Computed values

At the PET-OMat-S (machine-learned potential) level, CoAl6 [R-3m] shows a Hill shear modulus of 32.18 GPa, a VRH-averaged elastic modulus E of 86.35 GPa, a single-crystal elastic constant C11 of 138.7 GPa, a single-crystal elastic constant C12 of 69.81 GPa, a single-crystal elastic constant C13 of 65.05 GPa and a single-crystal elastic constant C33 of 140.3 GPa.
According to SevenNet-0 (machine-learned potential), Pb$_2$NbO$_4$ [I4/mmm] has a heat of formation of -1.68 eV/atom.
At the DFT (PBEsol) level, zinc hexafluorozirconate [P$\bar{3}$1c] shows a bulk modulus K of 24 GPa.
At the WC level, Ni4Au3 [I4/mmm] shows a net spin moment of 0.28 μ_B/atom.
According to hybrid DFT (HSE06), Rh$_2$AgCu$_3$ [P4/mmm] (remark: doubtful) has an atomic volume of 13.7 Å³/atom.
At the r2SCAN+rVV10 level, Ti2SiPTe2 [P-4m2] shows an atomic volume of 20.2 Å³/atom.
At the hybrid DFT (HSE06) level, C3Si3N8 [P-6] shows a theoretical E$_g$ of 3.88 eV.
According to DFT (r2SCAN), FrKGaAgCl$_6$ [F$\bar{4}$3m] (remark: doubtful) has a harmonic average of the effective mass of holes over crystal directions of 0.725 mₑ.
According to PET-OMat-S (machine-learned potential), Na2CdSiSeS3 [P2] has a heat of formation of -0.86 eV/atom.
According to PBEsol+DMFT, VS$_3$ [P$\bar{1}$] (shear strain of +1.5% between the [100] and [010] directions) has a largest long-lived d-shell local moment in the paramagnetic state of 0.996 μ_B, a highest instantaneous on-site magnetic moment of the d electrons of 1.929 μ_B and a quasiparticle mass enhancement of 3.060.
At the HSE06+D3 level, ZrTi$_3$Se$_{12}$ [Cm] (+1% [100] uniaxial strain) shows a maximum first-shell Zr–neighbour separation r$_{max}$ of 2.890 angstrom and a mean strain normal to the load axis of -0.114 %.
According to r2SCAN50, Cs$_2$KTbCl$_6$ [Fm$\bar{3}$m] has a highest spin moment of any atom of 6.001 μ_B.
According to SCAN+rVV10, GeSbTe$_3$ [P2$_1$/m] (shear strain of +1.5% between the [010] and [100] directions) (remark: doubtful) has a mean density of states in a window of roughly ±0.2 eV centred on E$_F$ of 0.544 states/eV per atom.
According to TPSS, carbon diselenide [P$\bar{3}$m1] (remark: doubtful: it includes the strain energy of another functional's geometry) has a ΔE (vs. Cmce phase) of 714.0 meV per atom.
At the DFT (PBEsol) level, Mg$_3$ZnPb$_2$S$_4$Se$_2$ [P1] (-0.75% equibiaxial strain in (001)) shows an electron effective mass of 0.58 mₑ.
According to TASK, CaGe2Te3 [Immm] (remark: doubtful) has a harmonic average of the effective mass of holes over crystal directions of 0.146 mₑ.
At the DFT-LDA level, Pd5Ag [C2/m] (+2% biaxial strain in the (001) plane) shows an atomic volume of 14.7 Å³/atom.
According to optB86b-vdW, V$_6$Zn$_2$N [P4/mmm] (remark: doubtful: it includes the strain energy of another functional's geometry) has a heat of formation of -0.36 eV/atom.
According to GFN1-xTB (tight binding), In2Al3NP4 [R3m] (remark: without LO-TO splitting) has a maximum zone-center phonon frequency (no LO-TO splitting) of 520 1/cm.
At the r2SCAN+rVV10 level, C22H10Cl4N2 [P-1] (at 1.5 GPa) (remark: doubtful) shows a harmonic average of the effective mass of holes over crystal directions of 1.719 mₑ.
According to hybrid DFT (HSE06), Zn3Al2Se6 [R3] has an atomic volume of 24.2 Å³/atom.
At the DFT (r2SCAN) level, europium diselenide [P4/nmm] (using the LaSe$_2$ cell parameters) shows a mean density of states in a window of roughly ±0.2 eV centred on E$_F$ of 1.293 states/eV per atom, a spin polarization around the Fermi energy of 84.23 % and a highest spin moment of any atom of 6.281 μ_B.
At the PBE0 level, Zn$_8$S$_5$Se$_2$Te [P3m1] shows a strong optical absorption onset E$_{onset}$ at 10 μm⁻¹ of 4.447 eV, a reflectance at 589 nm of 17.03 %, an index of refraction at 589 nm of 2.405, an extinction coefficient at 589 nm of 0.016, an index of refraction at 193 nm of 3.071 and an extinction coefficient at 193 nm of 1.290.
At the r2SCAN-L level, Co$_8$Fe$_4$Si$_3$Ge [Pm$\bar{3}$m] shows a mean density of states in a window of roughly ±0.4 eV centred on E$_F$ of 0.808 states/eV per atom, a spin polarization around the Fermi energy of -56.71 % and a highest spin moment of any atom of 2.953 μ_B.
At the DFT (r2SCAN) level, Ir$_8$Ni [I4/mmm] (-1.5% [100] uniaxial strain) shows a mean density of states in a window of roughly ±0.2 eV centred on E$_F$ of 1.031 states/eV per atom, an elastic strain energy of 5.472 meV per atom and a stress along the uniaxial loading direction (positive for tension) of -8.690 GPa.
According to PET-OMAD-S (machine-learned potential), Sn2Cu4SeSTe4 [Cm] has an atomic volume of 25.7 Å³/atom.
In experiments on unstrained MnCo2Ge (Fm-3m), the saturation moment per atom is 1.28 μB. At the PBEsol+SOC level, Heusler MnCo$_2$Ge (+2% equibiaxial strain in (111)) shows a net spin moment of 1.25 μ_B/atom.
At the DFT (r2SCAN) level, Rb2NbBr6 [Fm-3m] shows a lattice parameter a of 10.60 angstrom, a mass density of 4.140 g/cm3 and a mean nearest-neighbour (NN) spacing of 2.836 angstrom.
According to DFT (PBEsol), Ta3Nb4Co6 [R-3m] has a heat of formation of -0.26 eV/atom.
According to DFT (r2SCAN), Ca3Fe2O5Br2 [I4/mmm] (on the lattice of Ca3Fe2O5Cl2) has a net spin moment of 0.77 μ_B/atom.
At the SevenNet-0 (machine-learned potential) level, SrMgAl$_3$ [I$\bar{4}$m2] shows a wavenumber of the lowest-lying optical phonon at the Brillouin zone centre (negative if imaginary) of 86.08 1/cm.
At the DFT (PBEsol) level, SrPdPt$_2$O$_6$ [Cmmm] shows a mean density of states in a window of roughly ±0.2 eV centred on E$_F$ of 0.156 states/eV per atom.